Calculations on Sc5NiRh4 (space group P4/mmm) with r2SCAN yield a Sc–Ni nearest-neighbor distance of 2.74 Å and a Sc–Rh nearest-neighbor distance of 2.77 Å.

With r2SCAN+rVV10, we obtain for C6H6CuIN2O (space group P2_1/c, No. 14) a stiffness coefficient c11 of 30.0 GPa, a stiffness coefficient c12 of 12.4 GPa, a stiffness coefficient c13 of 16.2 GPa, a stiffness coefficient c22 of 26.0 GPa, a stiffness coefficient c23 of 13.3 GPa and a stiffness coefficient c33 of 34.4 GPa.

Calculations on K2Ti2O5 (potassium dititanate) (space group C2/m, No. 12) with r2SCAN yield a density-of-states mass of conduction electrons of 4.6 mₑ, a NC (300 K) of 2.5e+20 per cm³, an energy of the next conduction band above the lowest one of 1.09 eV, an effective mass of a hole (m*h) of 3.6 mₑ, a hole DOS mass mdh of 4.1 mₑ and an effective density of states for holes at T = 300 K of 2.1e+20 per cm³.

Calculations on MgZrIn2 (space group I4/mmm) with r2SCAN yield an intraband plasma frequency of 4.01 eV, a Fermi-surface rms average of vF of 5.35 ×10⁵ m/s, a figure of merit ρ0λ of 17.1 ×10⁻¹⁶ Ω m², a min. plasma freq. of 2.66 eV, a maximum Drude plasma frequency of 4.53 eV and a ρλ product along the best axis of 13.6 ×10⁻¹⁶ Ω m².